Simulation summary

BaCu2Te2 (space group P-3m1) | SevenNet-l3i5 (machine-learned potential) (remark: without LO-TO splitting) | top zone-centre optical mode 134 1/cm
Ag2HgSiSe2Te2 (space group Fmm2) | DFT (PBEsol) (remark: without LO-TO splitting) | top zone-centre optical mode 365 1/cm
orthorhombic Ti-Ru-Pt-Al compound TiRu2PtAl2 (space group Cmmm, No. 65) | r2SCAN meta-GGA (remark: without LO-TO splitting) | top zone-centre optical mode 349 1/cm
orthorhombic strontium zinc oxide SrZn2O3 (space group Immm, No. 71) | rigid-ion Morse (force field) (remark: without LO-TO splitting) | top zone-centre optical mode 644 1/cm
tetragonal Ta-Mo-Zn compound Ta2MoZn (space group P4/mmm, No. 123) | DFT (PBEsol) (remark: without LO-TO splitting) | top zone-centre optical mode 241 1/cm
orthorhombic manganese mercury sulfide MnHgS2 (space group Pmc2_1, No. 26) | DFT (PBEsol) (remark: not the ground state; without LO-TO splitting) | top zone-centre optical mode 303 1/cm
trigonal ordered Cd0.75Zn0.25S0.5Te0.5 (space group P3m1, No. 156), at p = 6 GPa | Stillinger-Weber (force field) (remark: without LO-TO splitting) | top zone-centre optical mode 438 1/cm
trigonal ordered TiS0.4Se1.2Te0.4 (space group P3m1, No. 156), biaxial ε_∥ = +1%, (0001) plane | r²SCAN+rVV10 (remark: without LO-TO splitting) | top zone-centre optical mode 354 1/cm
Y3Zn2Ga (space group P-3m1) | PET-OMat-S (machine-learned potential) (remark: without LO-TO splitting) | top zone-centre optical mode 164 1/cm
tetragonal lithium zinc aluminum selenide LiZn2AlSe4 (space group I-42m, No. 121) | vdW-DF2 (remark: without LO-TO splitting) | top zone-centre optical mode 336 1/cm
tetragonal cesium cadmium arsenide CsCdAs (space group P4/nmm, No. 129) | r2SCAN meta-GGA (remark: without LO-TO splitting) | top zone-centre optical mode 167 1/cm
tetragonal sodium tantalum fluoride NaTaF6 (space group P4_2/mcm, No. 132) | DFT (PBEsol) (remark: without LO-TO splitting) | top zone-centre optical mode 677 1/cm
orthorhombic Al6P5As (space group C222, No. 21) | DFT (PBEsol) (remark: without LO-TO splitting) | top zone-centre optical mode 442 1/cm
α-AuTi3 (space group Pm-3m) | DFT (PBEsol) (remark: without LO-TO splitting) | top zone-centre optical mode 266 1/cm
Cu2InGaTe4 (space group I-4), +0.75% biaxial strain in the (110) plane | DFT (PBEsol) (remark: without LO-TO splitting) | top zone-centre optical mode 193 1/cm
tetragonal scandium titanium niobium germanide Sc2TiNbGe2 (space group P-4m2, No. 115) | r2SCAN meta-GGA (remark: without LO-TO splitting) | top zone-centre optical mode 309 1/cm
tetragonal cesium silver magnesium telluride CsAgMgTe2 (space group I-4m2, No. 119) | PBEsol+D3(BJ)-ATM (remark: without LO-TO splitting) | top zone-centre optical mode 262 1/cm
hexagonal potassium niobium telluride KNbTe2 (space group P-6m2, No. 187) | PET-OMat-S (machine-learned potential) (remark: without LO-TO splitting) | top zone-centre optical mode 249 1/cm
cubic MnZrF6 (space group Fm-3m, No. 225), biaxial ε_∥ = -1%, (001) plane | HSE06 hybrid DFT (remark: without LO-TO splitting) | top zone-centre optical mode 658 1/cm
orthorhombic Ta-W compound TaW3 (space group Immm, No. 71), (001) biaxial strain, ε_∥ = +2%, ε_⊥ = 0 | HSE06 hybrid DFT (remark: without LO-TO splitting) | top zone-centre optical mode 204 1/cm
orthorhombic tantalum titanium nitride Ta2TiN3 (space group Amm2, No. 38) | SevenNet-0 (machine-learned potential) (remark: without LO-TO splitting) | top zone-centre optical mode 572 1/cm
orthorhombic Cu2CdGeS2Se2 (space group Fmm2, No. 42) | r2SCAN meta-GGA (remark: without LO-TO splitting) | top zone-centre optical mode 340 1/cm
η-AuSn4 (space group Ccce, No. 68), biaxial ε_∥ = +1.6%, (001) plane | HSE06 hybrid DFT (remark: without LO-TO splitting) | top zone-centre optical mode 135 1/cm
L12 TiIr3 (space group Pm-3m) | DFT-LDA (remark: without LO-TO splitting) | top zone-centre optical mode 218 1/cm
tetragonal Ag2SeI4 (space group I4/m, No. 87) | r2SCAN meta-GGA (remark: without LO-TO splitting) | top zone-centre optical mode 137 1/cm
monoclinic ordered Sn0.25Ge0.75Se0.75Te0.25 (space group Pm, No. 6) | r²SCAN+rVV10 (remark: without LO-TO splitting) | top zone-centre optical mode 225 1/cm
tetragonal beryllium cadmium sulfide BeCd3S4 (space group I-42m, No. 121) | DFT (PBEsol) (remark: without LO-TO splitting) | top zone-centre optical mode 505 1/cm
In5As2Sb3 (space group R3m), +1.5% biaxial strain in the (11-20) plane | PET-OMAD-S (machine-learned potential) (remark: without LO-TO splitting) | top zone-centre optical mode 201 1/cm
cubic Ba-Zn-Sn compound Ba2ZnSn (space group Fm-3m, No. 225) | DFT (PBEsol) (remark: without LO-TO splitting) | top zone-centre optical mode 101 1/cm
rhombohedral zirconium oxide Zr3O (space group R-3c, No. 167) | HSE06 hybrid DFT (remark: without LO-TO splitting) | top zone-centre optical mode 446 1/cm
trigonal SnGeSi4 (space group P3m1, No. 156), uniaxial [0001] strain of -0.8% | PET-MAD-S 1.6 (machine-learned potential) (remark: without LO-TO splitting) | top zone-centre optical mode 502 1/cm
rhombohedral ordered InAs0.5Sb0.5 (space group R3m, No. 160) | r2SCAN meta-GGA (remark: without LO-TO splitting) | top zone-centre optical mode 210 1/cm